Calculated properties

Q: What does detailed balance with unit sticking on rev-vdW-DF2 give for CH3Cl adsorbed on the Rh (100) facet (remark: this method missed its lab check on binding energies)?
A: The log10(k_des/s⁻¹) at 200 °C is 8.7, the log10(k_des/s⁻¹) at 300 °C is 9.7 and the log10(k_des/s⁻¹) at 400 °C is 10.4.

Task: estimate the detailed balance with unit sticking on optB88-vdW//rev-vdW-DF2 result for Al(EtCp) adsorbed on Al-terminated NiAl(100) (remark: the same calculation in rev-vdW-DF2 missed its lab check on binding energies; an adsorbate's ring lies on the surface, and has nearly left its metal).
Answer: log10(k_des/s⁻¹) at 200 °C -9.3, log10(k_des/s⁻¹) at 300 °C -4.3 and log10(k_des/s⁻¹) at 400 °C -0.8